DFT results

Within MS1, a neutral As vacancy defect (site 1 of 4) in InAl5As6 (R3, no. 146) (24-site supercell, all Δμ = 0 relative to the elemental phases) (remark: doubtful: it includes the strain energy of another functional's geometry) is found to have a formation enthalpy of 4.73 eV. Within r²SCAN, a neutral P-on-Ag antisite defect in a sheet of Ag2CdP2S6 (33-atom simulation cell) (remark: doubtful) is found to have an ionization potential of 5.40 eV. The (100) surface of NaCaClBr2 (Cmcm) (4.1 Å film) was studied in WC, where its ionization potential equals 6.78 eV. Within vdW-DF-C09, SrAuN (P4/nmm, no. 129) is found to have a DOS near E_F (about ±0.4 eV) of 0.729 states/eV per atom. Within r²SCAN, La4Ir3RhAu2 (Cm, no. 8) is found to have a density ρ of 11.53 g/cm^3, a mean nearest-neighbor separation of 2.795 Å, a unit cell dimension a of 8.082 Å, a length of lattice vector b of 7.997 Å, a unit-cell parameter c of 7.539 Å and a ∠(a, c) of the conventional cell of 105.5 °. A neutral Ge vacancy defect (site 4 of 7) in ordered Sn0.125Ge0.875Se0.375Te0.625 (Pm, no. 6) (32-site supercell, all Δμ = 0 relative to the elemental phases) was studied in r²SCAN, where its formation enthalpy equals 0.29 eV. Sb substituting for Sn in A15 Nb3Sn (Pm-3n) (1 in 8) was studied in AM05, where its DOS near E_F (about ±0.4 eV) equals 1.156 states/eV per atom. In experiments on undoped SrTiO3 (cubic perovskite, Pm-3m), the band gap is 3.3 eV (indirect, approximate). W at the Ti position in cubic SrTiO3 (Pm-3m, no. 221) (1-in-8 replacement) was studied in WC (remark: doubtful: the moment doesn't fit the electron count, so bands are partly filled on this k-mesh), where its theoretical largest spacing between adjacent energy levels near the Fermi level equals 1.642 eV and its theoretical E_gap (HOMO-LUMO) equals 0.000 eV. a (10-10)-oriented TiMnGaC surface (P6_3mc, no. 186) (thickness t = 7.7 Å) was studied in PBEsol, where its DOS near E_F (about ±0.2 eV) equals 0.709 states/eV per atom, its spin polarization near the Fermi level equals -16.32 % and its max. atomic spin moment m_s equals 2.332 μ_B. Within PBEsol, Mg4TeS3O16 (P-43m, no. 215) is found to have a volume of 21.4 Å³/atom. HfZr2C3 (I4/mmm, no. 139) was studied in r2SCAN+D3(BJ)-ATM, where its DOS near E_F (about ±0.4 eV) equals 0.131 states/eV per atom. Zr at the Pt position in L12 TiPt3 (Pm-3m, no. 221) (1-in-24 replacement) was studied in PBEsol (remark: doubtful), where its DOS near E_F (about ±0.4 eV) equals 0.641 states/eV per atom. LaZrNi4Ga2 (P-6m2, no. 187) was studied in r²SCAN, where its heat of formation equals -0.51 eV atom⁻¹. Within PBEsol, Nb at the Ti position in ordered Hf0.5Ti0.5Se1.5Te0.5 (P2_1/m, no. 11) (1-in-4 replacement) is found to have a DOS near E_F (about ±0.4 eV) of 0.430 states/eV per atom. Within r²SCAN, a neutral Hf vacancy (site 2 of 2) in Hf3Rh2NiInAl2 (Cm) (27-atom cell, from the pure elements) is found to have a formation enthalpy of 3.48 eV. When undoped MgSe (zincblende, F-43m) is measured, the band gap is 4.0 eV. Within LDA, In at the Mg position in rock-salt MgSe (1-in-27 replacement) is found to have a theoretical largest spacing between adjacent energy levels near the Fermi level of 0.955 eV and a theoretical E_gap (HOMO-LUMO) of 0.000 eV.